When Au1 Ba2 Ga7 (space group #99) is calculated with DFT (r2SCAN) (remark: metallic, and in good metals electrons carry most of the heat), the bulk/shear modulus ratio is 1.84, the speed of longitudinal sound waves is 3.75 km/s, the transverse acoustic velocity is 2.11 km/s, the mean sound velocity vm is 2.34 km/s, the Debye temperature (ΘD) is 247 K and the lower limit of lattice thermal conductivity is 0.56 W/m-K.
When Cu1 S10 Ti5 (space group #2) is calculated with DFT (r2SCAN) (remark: metallic, and in good metals electrons carry most of the heat), the bulk/shear modulus ratio is 1.66, the speed of longitudinal sound waves is 5.39 km/s, the transverse acoustic velocity is 3.12 km/s, the mean sound velocity vm is 3.46 km/s, the Debye temperature (ΘD) is 390 K and the lower limit of lattice thermal conductivity is 0.93 W/m-K.
When Ag3 F3 Mo1 O3 (space group #146) is calculated with DFT (r2SCAN), the bulk/shear modulus ratio is 5.65, the speed of longitudinal sound waves is 3.49 km/s, the transverse acoustic velocity is 1.32 km/s, the mean sound velocity vm is 1.50 km/s, the Debye temperature (ΘD) is 185 K and the lower limit of lattice thermal conductivity is 0.59 W/m-K.
When Ni12 Sc3 V1 (space group #123) is calculated with DFT (r2SCAN) (remark: metallic, and in good metals electrons carry most of the heat), the bulk/shear modulus ratio is 2.03, the speed of longitudinal sound waves is 6.17 km/s, the transverse acoustic velocity is 3.36 km/s, the mean sound velocity vm is 3.75 km/s, the Debye temperature (ΘD) is 488 K and the lower limit of lattice thermal conductivity is 1.4 W/m-K.
We ran DFT (r2SCAN) on ordered Ge₀.₃₁₂₅Si₀.₆₈₇₅ (space group #8) and found that its bulk/shear modulus ratio is 1.36, its speed of longitudinal sound waves is 7.26 km/s, its transverse acoustic velocity is 4.42 km/s, its mean sound velocity vm is 4.88 km/s, its Debye temperature (ΘD) is 528 K and its lower limit of lattice thermal conductivity is 1.2 W/m-K.
When Ir5 W4 Zn1 (space group #123) is calculated with DFT (r2SCAN) (remark: metallic, and in good metals electrons carry most of the heat), the bulk/shear modulus ratio is 1.80, the speed of longitudinal sound waves is 5.28 km/s, the transverse acoustic velocity is 2.98 km/s, the mean sound velocity vm is 3.32 km/s, the Debye temperature (ΘD) is 404 K and the lower limit of lattice thermal conductivity is 1.0 W/m-K.
We ran DFT (r2SCAN) on ordered Sr₀.₂₅Ca₀.₇₅O (space group #221) and found that its bulk/shear modulus ratio is 1.48, its speed of longitudinal sound waves is 7.38 km/s, its transverse acoustic velocity is 4.40 km/s, its mean sound velocity vm is 4.87 km/s, its Debye temperature (ΘD) is 592 K and its lower limit of lattice thermal conductivity is 1.5 W/m-K.
We ran r2SCAN+U on In3VF6 (space group Pnnm) and found that its bulk/shear modulus ratio is 2.97, its speed of longitudinal sound waves is 2.85 km/s, its transverse acoustic velocity is 1.37 km/s, its mean sound velocity vm is 1.55 km/s, its Debye temperature (ΘD) is 175 K and its lower limit of lattice thermal conductivity is 0.45 W/m-K.
We ran r2SCAN+U+rVV10 on ZnCr2F12 (space group P-1) and found that its bulk/shear modulus ratio is 1.53, its speed of longitudinal sound waves is 3.75 km/s, its transverse acoustic velocity is 2.22 km/s, its mean sound velocity vm is 2.46 km/s, its Debye temperature (ΘD) is 322 K and its lower limit of lattice thermal conductivity is 0.88 W/m-K.
When Al16 Hf6 Os7 (space group #225) is calculated with DFT (r2SCAN) (remark: metallic, and in good metals electrons carry most of the heat), the bulk/shear modulus ratio is 2.30, the speed of longitudinal sound waves is 5.21 km/s, the transverse acoustic velocity is 2.74 km/s, the mean sound velocity vm is 3.06 km/s, the Debye temperature (ΘD) is 362 K and the lower limit of lattice thermal conductivity is 0.94 W/m-K.
We ran DFT (r2SCAN) on Ga3 Ti1 V2 (space group #65) (remark: metallic, and in good metals electrons carry most of the heat) and found that its bulk/shear modulus ratio is 1.56, its speed of longitudinal sound waves is 5.77 km/s, its transverse acoustic velocity is 3.40 km/s, its mean sound velocity vm is 3.76 km/s, its Debye temperature (ΘD) is 458 K and its lower limit of lattice thermal conductivity is 1.2 W/m-K.
When Ag4 Mg1 Pd4 (space group #139) is calculated with DFT (r2SCAN) (remark: metallic, and in good metals electrons carry most of the heat), the bulk/shear modulus ratio is 2.90, the speed of longitudinal sound waves is 4.31 km/s, the transverse acoustic velocity is 2.09 km/s, the mean sound velocity vm is 2.35 km/s, the Debye temperature (ΘD) is 278 K and the lower limit of lattice thermal conductivity is 0.74 W/m-K.
We ran DFT (r2SCAN) on Al1 Ga1 Sr1 (space group #129) (remark: metallic, and in good metals electrons carry most of the heat) and found that its bulk/shear modulus ratio is 1.28, its speed of longitudinal sound waves is 4.55 km/s, its transverse acoustic velocity is 2.81 km/s, its mean sound velocity vm is 3.10 km/s, its Debye temperature (ΘD) is 317 K and its lower limit of lattice thermal conductivity is 0.66 W/m-K.
We ran r2SCAN+rVV10 on ethylene glycol (C₂H₆O₂) and found that its bulk/shear modulus ratio is 1.67, its speed of longitudinal sound waves is 4.11 km/s, its transverse acoustic velocity is 2.37 km/s, its mean sound velocity vm is 2.63 km/s, its Debye temperature (ΘD) is 403 K and its lower limit of lattice thermal conductivity is 1.3 W/m-K.
When N1 Sb1 Se1 (space group #14) is calculated with r2SCAN+rVV10, the bulk/shear modulus ratio is 1.70, the speed of longitudinal sound waves is 1.93 km/s, the transverse acoustic velocity is 1.11 km/s, the mean sound velocity vm is 1.23 km/s, the Debye temperature (ΘD) is 116 K and the lower limit of lattice thermal conductivity is 0.23 W/m-K.
We ran DFT (r2SCAN) on Ba1 Cl2 O6 (space group #43) and found that its bulk/shear modulus ratio is 2.41, its speed of longitudinal sound waves is 3.88 km/s, its transverse acoustic velocity is 2.01 km/s, its mean sound velocity vm is 2.24 km/s, its Debye temperature (ΘD) is 260 K and its lower limit of lattice thermal conductivity is 0.66 W/m-K.
We ran r2SCAN+rVV10 on Ag2 Ba1 Se2 (space group #139) and found that its bulk/shear modulus ratio is 2.47, its speed of longitudinal sound waves is 3.55 km/s, its transverse acoustic velocity is 1.82 km/s, its mean sound velocity vm is 2.04 km/s, its Debye temperature (ΘD) is 209 K and its lower limit of lattice thermal conductivity is 0.47 W/m-K.
We ran DFT (r2SCAN) on Au1 In7 Sr2 (space group #99) (remark: metallic, and in good metals electrons carry most of the heat) and found that its bulk/shear modulus ratio is 2.71, its speed of longitudinal sound waves is 3.19 km/s, its transverse acoustic velocity is 1.59 km/s, its mean sound velocity vm is 1.78 km/s, its Debye temperature (ΘD) is 175 K and its lower limit of lattice thermal conductivity is 0.39 W/m-K.
When Ga6 Mo1 Ti1 (space group #123) is calculated with DFT (r2SCAN) (remark: metallic, and in good metals electrons carry most of the heat), the bulk/shear modulus ratio is 1.57, the speed of longitudinal sound waves is 5.61 km/s, the transverse acoustic velocity is 3.29 km/s, the mean sound velocity vm is 3.65 km/s, the Debye temperature (ΘD) is 440 K and the lower limit of lattice thermal conductivity is 1.1 W/m-K.
We ran DFT (r2SCAN) on C1 Ga2 Ru2 Y2 (space group #12) (remark: metallic, and in good metals electrons carry most of the heat) and found that its bulk/shear modulus ratio is 2.09, its speed of longitudinal sound waves is 5.11 km/s, its transverse acoustic velocity is 2.76 km/s, its mean sound velocity vm is 3.08 km/s, its Debye temperature (ΘD) is 352 K and its lower limit of lattice thermal conductivity is 0.87 W/m-K.
We ran DFT (r2SCAN) on Fe1 Ga12 Sc4 (space group #229) (remark: metallic, and in good metals electrons carry most of the heat) and found that its bulk/shear modulus ratio is 1.81, its speed of longitudinal sound waves is 5.03 km/s, its transverse acoustic velocity is 2.84 km/s, its mean sound velocity vm is 3.16 km/s, its Debye temperature (ΘD) is 368 K and its lower limit of lattice thermal conductivity is 0.91 W/m-K.
We ran r2SCAN+U on As1 Ba1 Mo1 O6 (space group #149) and found that its bulk/shear modulus ratio is 2.48, its speed of longitudinal sound waves is 5.56 km/s, its transverse acoustic velocity is 2.85 km/s, its mean sound velocity vm is 3.19 km/s, its Debye temperature (ΘD) is 389 K and its lower limit of lattice thermal conductivity is 1.1 W/m-K.
When MoCoGa (space group I4mm) is calculated with DFT (r2SCAN) (remark: metallic, and in good metals electrons carry most of the heat), the bulk/shear modulus ratio is 1.97, the speed of longitudinal sound waves is 5.81 km/s, the transverse acoustic velocity is 3.20 km/s, the mean sound velocity vm is 3.57 km/s, the Debye temperature (ΘD) is 450 K and the lower limit of lattice thermal conductivity is 1.2 W/m-K.
We ran DFT (r2SCAN) on Fe1 Ge1 Mn2 N1 (space group #123) (remark: metallic, and in good metals electrons carry most of the heat) and found that its bulk/shear modulus ratio is 1.83, its speed of longitudinal sound waves is 5.43 km/s, its transverse acoustic velocity is 3.05 km/s, its mean sound velocity vm is 3.40 km/s, its Debye temperature (ΘD) is 439 K and its lower limit of lattice thermal conductivity is 1.2 W/m-K.
When MgOs3B4 (space group Cmcm) is calculated with DFT (r2SCAN) (remark: metallic, and in good metals electrons carry most of the heat), the bulk/shear modulus ratio is 1.75, the speed of longitudinal sound waves is 6.36 km/s, the transverse acoustic velocity is 3.62 km/s, the mean sound velocity vm is 4.02 km/s, the Debye temperature (ΘD) is 547 K and the lower limit of lattice thermal conductivity is 1.6 W/m-K.
We ran DFT (r2SCAN) on ZrNb2 (space group P63/mmc) (remark: metallic, and in good metals electrons carry most of the heat) and found that its bulk/shear modulus ratio is 4.77, its speed of longitudinal sound waves is 4.93 km/s, its transverse acoustic velocity is 1.99 km/s, its mean sound velocity vm is 2.26 km/s, its Debye temperature (ΘD) is 248 K and its lower limit of lattice thermal conductivity is 0.67 W/m-K.
When Ba1 Li1 P1 (space group #187) is calculated with r2SCAN+rVV10, the bulk/shear modulus ratio is 1.52, the speed of longitudinal sound waves is 4.49 km/s, the transverse acoustic velocity is 2.65 km/s, the mean sound velocity vm is 2.94 km/s, the Debye temperature (ΘD) is 299 K and the lower limit of lattice thermal conductivity is 0.64 W/m-K.
We ran r2SCAN+rVV10 on H1 K1 Se1 (space group #160) and found that its bulk/shear modulus ratio is 2.36, its speed of longitudinal sound waves is 3.04 km/s, its transverse acoustic velocity is 1.58 km/s, its mean sound velocity vm is 1.77 km/s, its Debye temperature (ΘD) is 181 K and its lower limit of lattice thermal conductivity is 0.41 W/m-K.
When CaAg2SnS4 (space group I222) is calculated with DFT (r2SCAN), the bulk/shear modulus ratio is 3.86, the speed of longitudinal sound waves is 3.13 km/s, the transverse acoustic velocity is 1.37 km/s, the mean sound velocity vm is 1.55 km/s, the Debye temperature (ΘD) is 160 K and the lower limit of lattice thermal conductivity is 0.40 W/m-K.
When Pt1 V11 (space group #71) is calculated with DFT (r2SCAN) (remark: metallic, and in good metals electrons carry most of the heat), the bulk/shear modulus ratio is 3.49, the speed of longitudinal sound waves is 6.05 km/s, the transverse acoustic velocity is 2.75 km/s, the mean sound velocity vm is 3.10 km/s, the Debye temperature (ΘD) is 390 K and the lower limit of lattice thermal conductivity is 1.1 W/m-K.
We ran r2SCAN+U on Cr2 F2 Ge1 O4 (space group #62) and found that its bulk/shear modulus ratio is 1.66, its speed of longitudinal sound waves is 6.88 km/s, its transverse acoustic velocity is 3.98 km/s, its mean sound velocity vm is 4.41 km/s, its Debye temperature (ΘD) is 591 K and its lower limit of lattice thermal conductivity is 1.7 W/m-K.
When Co5 Ge1 Mn6 (space group #65) is calculated with DFT (r2SCAN) (remark: metallic, and in good metals electrons carry most of the heat), the bulk/shear modulus ratio is 1.04, the speed of longitudinal sound waves is 5.47 km/s, the transverse acoustic velocity is 3.54 km/s, the mean sound velocity vm is 3.89 km/s, the Debye temperature (ΘD) is 504 K and the lower limit of lattice thermal conductivity is 1.3 W/m-K.